First-principles data

Formula; Symmetry; System; Theory; Remark; Result
scandium trialuminide; Pm-3m, cubic; L12 phase, under P = 4 GPa, tensile loading along [100], remaining stress components relaxed, stress and strain referred to the hydrostatically compressed state; r2SCAN; past the first instability in r2SCAN; "minimum eigenvalue of the acoustic tensor at 15% tensile strain 0.5 GPa; minimum eigenvalue of the acoustic tensor at 25% tensile strain 4.6 GPa"
ScN; Fm-3m; in tension along [100], other stresses relaxed; r2SCAN; past the first instability in r2SCAN; "minimum eigenvalue of the acoustic tensor at 5% tensile strain 110.0 GPa; minimum eigenvalue of the acoustic tensor at 10% tensile strain 66.9 GPa; minimum eigenvalue of the acoustic tensor at 15% tensile strain 28.8 GPa"
platinum dialuminide; Fm-3m, cubic; cubic fluorite, shear plane (001), shear direction [110], all other σij = 0; r2SCAN; past the first instability in r2SCAN; "ρv² of the slowest elastic wave under 10.5% shear strain 4.7 GPa; ρv² of the slowest elastic wave under 14% shear strain -0.2 GPa; ρv² of the slowest elastic wave under 17.5% shear strain -16.8 GPa; ρv² of the slowest elastic wave under 28% shear strain -16.7 GPa; ρv² of the slowest elastic wave under 42% shear strain -18.6 GPa"
GeTe; R3m; polar rhombohedral structure, in shear on (11-20) along [-1101], other stresses relaxed; r2SCAN; the structure may change to another form before the highest stress; ρv² of the slowest elastic wave under 10.5% shear strain 1.1 GPa
tin; I4_1/amd, tetragonal; β-tin type, [001] shear on (110), remaining stresses relaxed to zero; r2SCAN; -; ρv² of the slowest elastic wave under 7% shear strain 6.1 GPa